Simulation summary

Task: estimate the LDA result for the (100) surface of InAlAsSb (space group Pmmn) (12.5 Å film) (remark: doubtful: it includes the strain energy of another functional's geometry).
Answer: surface energy γ 0.55 J/m^2

Q: What does PBEsol give for the (100) surface of CaTi2Ga4 (space group I4/mmm) (3.4 Å film)?
A: The surface energy γ is 1.62 J/m^2.

Task: estimate the LDA result for the (11-20) face of CoNiSn₄ (space group R-3m) (film thickness 8.7 Å) (remark: doubtful: it includes the strain energy of another functional's geometry).
Answer: surface energy γ 1.03 J/m^2

Q: What does HSE06 give for the (100) face of CaAu₂In₂ (space group I4/mmm) (film thickness 6.5 Å) (remark: doubtful: it includes the strain energy of another functional's geometry)?
A: The surface energy γ is 0.72 J/m^2.

Task: estimate the PBEsol result for the (11-20) face of Sc₄Pt₂CuZn (space group R-3m) (film thickness 9.2 Å).
Answer: surface energy γ 1.38 J/m^2

Q: What does PBEsol give for the (100) surface of Zr6AuAg (space group I4/mmm) (11.2 Å film)?
A: The surface energy γ is 1.79 J/m^2.

Task: estimate the PET-MAD-S 1.6 (machine-learned potential) result for the (110) face of Y₅ScAl₄ (space group P4/mmm) (film thickness 10.1 Å).
Answer: surface energy γ 1.18 J/m^2

Task: estimate the PBEsol+D3(BJ) result for the (10-10) face of cesium magnesium bromide (space group P6₃/mmc) (film thickness 6.5 Å).
Answer: surface energy γ 0.27 J/m^2